[r2SCAN+rVV10] monoclinic LiGa(BO3)(OH)·H2O (space group Cc, monoclinic): nearest neighbours (H–O) = 0.98 Å, nearest neighbours (B–O) = 1.37 Å, nearest neighbours (Ga–O) = 1.83 Å, nearest neighbours (Li–O) = 1.89 Å
[r2SCAN meta-GGA] tetragonal MgIr4Zn2Sn (space group P4/mmm, tetragonal): nearest neighbours (Ir–Zn) = 2.66 Å, nearest neighbours (Mg–Ir) = 2.66 Å, nearest neighbours (Ir–Sn) = 2.67 Å
[r2SCAN meta-GGA] tetragonal PaMn2Si2C (space group P4/mmm, tetragonal): nearest neighbours (Mn–C) = 2.00 Å, nearest neighbours (Si–Si) = 2.32 Å, nearest neighbours (Pa–C) = 2.58 Å
[r2SCAN meta-GGA] TlCu2ZrF8 (space group C2/m): nearest neighbours (Cu–F) = 1.95 Å, nearest neighbours (Zr–F) = 2.01 Å, nearest neighbours (Tl–F) = 2.84 Å
[r2SCAN meta-GGA] orthorhombic ScIr2Si4 (space group Pnma, orthorhombic): nearest neighbours (Ir–Si) = 2.42 Å, nearest neighbours (Sc–Si) = 2.75 Å
[r2SCAN meta-GGA] Ti2Ni9In (space group P4/mmm): nearest neighbours (Ti–Ni) = 2.49 Å, nearest neighbours (Ni–Ni) = 2.51 Å, nearest neighbours (Ni–In) = 2.56 Å
[r2SCAN meta-GGA] monoclinic MgAg6Al2 (space group C2/c, monoclinic): nearest neighbours (Ag–Al) = 2.69 Å, nearest neighbours (Mg–Ag) = 2.80 Å
[r2SCAN+rVV10] PdV4Te8 (space group R-3m): nearest neighbours (V–Te) = 2.73 Å, nearest neighbours (Pd–Te) = 2.76 Å
[r2SCAN+rVV10] monoclinic C4H12N2O13Si6 (space group C2/c, monoclinic): nearest neighbours (N–H) = 1.04 Å, nearest neighbours (H–C) = 1.09 Å, nearest neighbours (H–O) = 1.50 Å, nearest neighbours (Si–O) = 1.58 Å
[r2SCAN meta-GGA] tetragonal ordered SrIn1.5Ga2.5 (space group P-4m2, tetragonal): nearest neighbours (Ga–Ga) = 2.65 Å, nearest neighbours (In–Ga) = 2.66 Å, nearest neighbours (In–In) = 2.86 Å, nearest neighbours (Sr–Ga) = 3.45 Å
[r2SCAN+rVV10] orthorhombic Cu2GeTe2Se (space group Imm2, orthorhombic): nearest neighbours (Cu–Se) = 2.39 Å, nearest neighbours (Cu–Te) = 2.53 Å, nearest neighbours (Ge–Se) = 2.53 Å
[r2SCAN meta-GGA] trigonal Ni2AlSi2 (space group P-3m1, trigonal): nearest neighbours (Ni–Si) = 2.25 Å, nearest neighbours (Ni–Al) = 2.42 Å
[r2SCAN meta-GGA] tetragonal Pd5AgGe (space group P4/mmm, tetragonal): nearest neighbours (Pd–Ge) = 2.48 Å, nearest neighbours (Pd–Ag) = 2.83 Å, nearest neighbours (Pd–Pd) = 2.83 Å
[r2SCAN+rVV10] monoclinic KAgHfSe2S (space group P2_1/m, monoclinic): nearest neighbours (Hf–S) = 2.50 Å, nearest neighbours (Ag–Se) = 2.57 Å, nearest neighbours (Hf–Se) = 2.70 Å, nearest neighbours (K–Se) = 3.27 Å
[r2SCAN meta-GGA] orthorhombic Ba2PdAg3 (space group Fmmm, orthorhombic): nearest neighbours (Pd–Ag) = 2.73 Å, nearest neighbours (Ba–Pd) = 3.46 Å, nearest neighbours (Ba–Ag) = 3.50 Å
[r2SCAN+rVV10] AgI4 (space group P1): nearest neighbours (Ag–I) = 2.77 Å, nearest neighbours (I–I) = 2.85 Å
[r2SCAN+rVV10] C13H14F3NO3 (space group P21): nearest neighbours (H–O) = 0.99 Å, nearest neighbours (H–N) = 1.02 Å, nearest neighbours (C–H) = 1.08 Å, nearest neighbours (C–O) = 1.22 Å, nearest neighbours (C–F) = 1.34 Å, nearest neighbours (C–C) = 1.39 Å
[r2SCAN+rVV10] C12H14CoN4O5Se2 (space group P-1): nearest neighbours (O–H) = 0.97 Å, nearest neighbours (C–H) = 1.08 Å, nearest neighbours (C–N) = 1.17 Å, nearest neighbours (O–N) = 1.33 Å, nearest neighbours (C–C) = 1.37 Å, nearest neighbours (C–Se) = 1.77 Å
[r2SCAN+U+rVV10] KBiMnCl6 (space group P-31c): nearest neighbours (Mn–Cl) = 2.55 Å, nearest neighbours (Bi–Cl) = 2.72 Å, nearest neighbours (K–Cl) = 3.09 Å
[r2SCAN+rVV10] hexagonal Cs6CrAs4 (space group P6_3mc, hexagonal): nearest neighbours (Cr–As) = 2.29 Å, nearest neighbours (Cs–As) = 3.51 Å
[r2SCAN meta-GGA] Zr2AlSb3 (space group P-4m2): nearest neighbours (Al–Sb) = 2.78 Å, nearest neighbours (Zr–Sb) = 2.98 Å
[r2SCAN meta-GGA] monoclinic LaIrZn11 (space group C2/m, monoclinic): nearest neighbours (Ir–Zn) = 2.54 Å, nearest neighbours (Zn–Zn) = 2.54 Å, nearest neighbours (La–Zn) = 3.20 Å
[r2SCAN meta-GGA] tetragonal MgGaAl2 (space group P4/mmm, tetragonal): nearest neighbours (Al–Al) = 2.88 Å, nearest neighbours (Mg–Ga) = 2.88 Å
[r2SCAN meta-GGA] MgV2Co3Sb3 (space group Cc): nearest neighbours (V–Co) = 2.36 Å, nearest neighbours (Co–Sb) = 2.43 Å, nearest neighbours (Mg–Co) = 2.61 Å
[r2SCAN meta-GGA] orthorhombic Mg8Zn2In (space group Immm, orthorhombic): nearest neighbours (Mg–Zn) = 2.80 Å, nearest neighbours (Mg–Mg) = 2.94 Å, nearest neighbours (Mg–In) = 3.04 Å
[r2SCAN+U] triclinic CsBe2TiF8 (space group P-1, triclinic): nearest neighbours (Be–F) = 1.48 Å, nearest neighbours (Ti–F) = 1.96 Å, nearest neighbours (Cs–F) = 3.04 Å
[r2SCAN meta-GGA] PdGa3 (space group Pnma): nearest neighbours (Pd–Ga) = 2.53 Å
[r2SCAN meta-GGA] tetragonal Hf5Fe4Ag (space group P4/mmm, tetragonal): nearest neighbours (Hf–Fe) = 2.68 Å, nearest neighbours (Hf–Ag) = 3.01 Å
[r2SCAN meta-GGA] orthorhombic La6Au5Ga (space group Immm, orthorhombic): nearest neighbours (La–Au) = 3.17 Å, nearest neighbours (La–Ga) = 3.28 Å
[r2SCAN meta-GGA] trigonal ZnPtF6 (space group P-31c, trigonal): nearest neighbours (Pt–F) = 1.95 Å, nearest neighbours (Zn–F) = 2.02 Å
[r2SCAN meta-GGA] rhombohedral Ba6IrPtAu2 (space group R3, rhombohedral): nearest neighbours (Ba–Ir) = 3.05 Å, nearest neighbours (Ba–Pt) = 3.17 Å, nearest neighbours (Ba–Au) = 3.29 Å
[r2SCAN meta-GGA] cubic Fr2RbInF6 (space group Fm-3m, cubic): nearest neighbours (In–F) = 2.08 Å, nearest neighbours (Rb–F) = 2.68 Å, nearest neighbours (Fr–F) = 3.38 Å